When HfPo (P6₃/mmc) is calculated with DFT-PBEsol, the elastic stiffness coefficient c33 is 170.8 GPa, the elastic stiffness coefficient c44 is 97.18 GPa, the Hill-averaged Poisson ratio is 0.241, the longitudinal acoustic velocity (polycrystalline average) is 3.651 km s⁻¹, the shear sound speed (polycrystalline) is 2.132 km s⁻¹ and the Debye temperature from elastic wave velocities is 242.4 K. We ran DFT-HSE06 on ordered MgZr₀.₅Ti₀.₅O₃ (R3) (+2.4% biaxial strain parallel to (112̄0)) and found that its computed energy gap is 5.00 eV. We ran DFT-PBEsol on Ir₃Co (I4/mmm) (uniaxially strained by -2% along [001]) and found that its stress along the uniaxial loading direction (positive for tension) is -8.458 GPa. We ran CHGNet 0.3.0 (machine-learned potential) on Sc₅Sb (Cmmm) (at 1 gigapascals) and found that its volume per atom is 23.0 A^3/atom. We ran PBEsol+SOC on C₁₄H₁₆Cu₂N₈S₄ (P1̄) (at 2 gigapascals) and found that its largest atomic spin magnetic moment is 0.417 μB and its maximum absolute m_orb over all atomic sites is 0.022 μB. In experiments on Pd2Si (P-62m), a = 6.49, c = 3.43 Å (C22) and the density is 9.46 g/cm³ (hexagonal, large cell). When hexagonal dipalladium silicide is calculated with DFT-r2SCAN, the lattice constant a is 6.471 Å, the lattice constant c is 3.501 Å, the mass density is 9.454 g/cm³, the average nearest-neighbor distance is 2.461 Å, the shortest Si–neighbor distance in the first coordination shell is 2.411 Å and the longest Si–X distance (X = first-shell neighbor) is 2.651 Å. We ran HSE06+D3 on C₂H₁₂B₂N₂ (P2₁/c) (at 6 gigapascals) and found that its computed minimum direct band gap is 7.982 eV. When VMn3Se6 (R-3) is calculated with SevenNet-0 (machine-learned potential), the volume per atom is 20.8 A^3/atom. When HfPdFeGa (I-4m2) is calculated with DFT-HSE06, the computed energy gap is 0.00 eV. We ran vdW-DF3-opt1 on WNi (Pmma) and found that its volume per atom is 13.0 A^3/atom. When Y₃Sc₂InN₆ (Pmm2) is calculated with DFT-HSE06, the computed minimum direct band gap is 1.540 eV. We ran DFT-r2SCAN on Co₃Ni₃Ge₂Si₄ (Pm) and found that its shortest Si–neighbor distance in the first coordination shell is 2.275 Å and its longest Si–X distance (X = first-shell neighbor) is 2.704 Å. We ran rev-vdW-DF2 on copper(II) oxide (Cmce) and found that its DOS within ~0.2 eV of EF is 0.764 states/eV per atom. We ran DFT-PBEsol on FeCo₆Ni₂ (Immm) (remark: doubtful: two programs disagree under PBEsol) and found that its formation enthalpy is 0.02 eV per atom. When Ir₅Ni (Pm) (at 4 gigapascals) is calculated with SG4, the volume per atom is 13.4 A^3/atom. When C₅H₅NO (P4₁2₁2) (at 2 gigapascals) is calculated with HSE06+D3 (remark: doubtful), the me* is 2.78 m_e. When ordered MgSi₀.₂₅Ge₀.₇₅P₀.₅As₁.₅ (P1) (uniaxially strained by +1.5% along [001]) is calculated with DFT-r2SCAN, the longest As–X distance (X = first-shell neighbor) is 2.656 Å and the avg. transverse strain εT is -0.511 %. We ran DFT-PBEsol on ordered Si₀.₂Ge₀.₈ (R3̄m) (at 3 gigapascals) and found that its volume per atom is 21.4 A^3/atom. When Ba₂Zn₂PSbO (Cm) (cell parameters taken from Ba₂Zn₂PAsO) is calculated with DFT-HSE06, the computed minimum direct band gap is 0.985 eV and the directional harmonic mean hole mass ⟨1/mh*⟩⁻¹ is 0.266 m_e. We ran r2SCAN+D3(BJ) on C₉H₈BrNO (P1̄) and found that its softest optical mode frequency at q = 0 (negative if unstable) is 45.38 1/cm. We ran SevenNet-0 (machine-learned potential) on Mg4Mn3S6Se (R3m) and found that its Hill shear modulus is 19.01 GPa, its VRH Young's modulus is 50.79 GPa, its elastic stiffness coefficient c11 is 80.87 GPa, its elastic stiffness coefficient c12 is 39.07 GPa, its elastic stiffness coefficient c13 is 33.53 GPa and its elastic stiffness coefficient c33 is 89.76 GPa. When PbCd₃S₃Te (R3m) is calculated with DFT-r2SCAN, the volume per atom is 29.5 A^3/atom. We ran rigid-ion Morse (force field) on ordered Mg₀.₅Zn₀.₅O (Cm) (-1.6% biaxial strain parallel to (001)) and found that its volume per atom is 11.7 A^3/atom. When LaClAt₂ (R3m) ((0001) in-plane biaxial strain of +3%, no out-of-plane cell relaxation) is calculated with HSE06+D3, the me* is 0.83 m_e. When NaAgTlPO4 (I-4) is calculated with DFT-PBEsol, the volume per atom is 14.4 A^3/atom. When Ca₂MgS₃ (P3̄m1) is calculated with DD-PBE0, the computed energy gap is 3.74 eV. We ran rMS-RPBEl on TaPt₃Se₈ (C2/m) (uniaxially strained by -1.6% along [001]) and found that its DOS within ~0.4 eV of EF is 0.264 states/eV per atom. We ran DFT-HSE06 on Ti3SnO (Pm-3m) and found that its DOS within ~0.2 eV of EF is 0.464 states/eV per atom, its electron spin polarization in an energy window around EF is 1.68 % and its largest atomic spin magnetic moment is 0.874 μB. When C₆N₆O₃ (P2₁) (+1.5% biaxial strain parallel to (001)) is calculated with r2SCAN+D3(BJ), the longest O–X distance (X = first-shell neighbor) is 1.384 Å. We ran DFT-PBEsol on Cu₂Ni₃Sn₂ (C2/m) and found that its formation enthalpy is 0.07 eV per atom. We ran DFT-HSE06 on CsMg₃ZnSbAs₂ (Pmm2) and found that its computed minimum direct band gap is 1.354 eV and its directional harmonic mean hole mass ⟨1/mh*⟩⁻¹ is 0.355 m_e. We ran DFT (LDA) on ordered AlSb₀.₆As₀.₄ (C2) and found that its directional harmonic mean hole mass ⟨1/mh*⟩⁻¹ is 0.204 m_e.